Simulation summary

* clean tungsten (110) surface, bis(ethylcyclopentadienyl)ruthenium adsorbed on a full inhibitor layer of aniline (bound by aniline → C6H6N* + ½ H2; 2.7 per nm²), less one molecule per cell,, in-plane cell area 1.48 nm², pressure of the gas 10 Pa: transition-state theory on rev-vdW-DF2//r²SCAN+rVV10 (remark: not checked against measurements; with estimated vibrations) log10 of the equilibrium fractional coverage by the intact molecule, ignoring reactions (250 °C) -6.2
* amorphous HfO2 with 6.7 OH per nm², (cyclopentadienyl)trimethoxohafnium adsorbed on a full inhibitor layer of acetylacetone (enol) (bound by Hacac + OH* → C5H7O2* + H2O; 3.3 per nm²), less one molecule per cell,, 1.19 nm² cell: ωB97M-V//r²SCAN+rVV10 (remark: not checked against measurements; one patch of a glass that a learned potential made) molecular adsorption energy (negative if bound) -1.01 eV
* clean TiN(100), reaction C8H17S* → C8H16 + SH* at a full inhibitor layer of 1-octanethiol (bound by OctSH → C8H17S* + ½ H2; 5.6 per nm²), 1.78 nm² supercell: transition-state theory on optB88-vdW//r²SCAN+rVV10 (remark: r2SCAN+rVV10 missed its lab check on layers' densities and losses; with estimated vibrations) log10 of the rate constant of the forward reaction in s⁻¹ (250 °C) -14.4
* clean copper (111) surface, tricarbonyl(trimethylenemethane)ruthenium adsorbed on a full inhibitor layer of 1,2,4-triazole (bound by triazole → C2H2N3* + ½ H2; 5.4 per nm²), 1.48 nm² supercell: transition-state theory on optB88-vdW//r²SCAN+rVV10 (remark: not checked against measurements; with estimated vibrations) log10 of the rate constant of molecular desorption in s⁻¹ (150 °C) 12.0
* dehydrated a-SiO2 (1.4 free OH nm⁻², strained and exposed Si), HfCl4 adsorbed on a full inhibitor layer of (dimethylamino)trimethylsilane (bound by SiMe3(NMe2) → SiC3H9* + C2H6N*; 0.7 per nm²), 1.45 nm² supercell: ωB97M-V//r²SCAN+rVV10 (remark: not checked against measurements; one patch of a glass that a learned potential made; the slab has a lower form) molecular adsorption energy (negative if bound) -1.06 eV
* clean ruthenium (10-10) surface, reaction Ru(EtCp)2 → C14H17Ru* + H* (by C-H scission; Ru(EtCp)2 = bis(ethylcyclopentadienyl)ruthenium) at a full inhibitor layer of aniline (bound by aniline → C6H6N* + ½ H2; 3.3 per nm²), less one molecule per cell,, 0.92 nm² supercell: rev-vdW-DF2//r²SCAN+rVV10 (remark: not checked against measurements; crowded by its periodic images; its electronic state is in doubt; r2SCAN+rVV10's magnetism here may be an artefact) activation barrier (from the adsorbed state) 0.50 eV